[LDA] Pb6SSe4Te (P1), neutral Se vacancy (VSe) (site 2 of 4), 36 atoms per supercell, pure elements as reference (remark: doubtful: it includes the strain energy of another functional's geometry): E_f = 2.42 eV
[PBEsol] AgCu2Ni (R3m): ΔE_f = 0.14 eV per atom
[optB86b-vdW] Rh5Zn4Si (P4/mmm), (101) surface, 11.6 Å film (remark: doubtful: it includes the strain energy of another functional's geometry): specific surface energy = 2.34 J/m2
[HSE06] FeSn2Y6 (P-62m): calculated energy gap = 0.00 eV
[r²SCAN] La5IrGa2 (Pbam), (010) surface, 6.0 Å film: calculated energy gap = 0.00 eV
[HSE06] Au4Cu2ZrPbTe8 (Amm2) (remark: doubtful: the cells may differ in a second way, such as a distortion that only some of them made, so their differences needn't come from the stated change): electronic density of states near the Fermi level (within about 0.4 eV) = 0.441 states/eV per atom, alloy formation enthalpy from the I-42m parent compounds Au2CuPbTe4 and Au2CuZrTe4 = 1.983 meV/atom
[MS0] hexagonal Si2W (P6_222), Ge substitutional on Si (GeSi), substitution level 1/18 (remark: doubtful: it includes the strain energy of another functional's geometry): energy of substitution = 0.37 eV
[HSE06] Ga3Al2AsP3Sb (C2): mean nearest-neighbour (NN) distance of phosphorus for a coordination number of 4 = 2.393 Å, mean nearest-neighbour (NN) distance of arsenic for a coordination number of 4 = 2.464 Å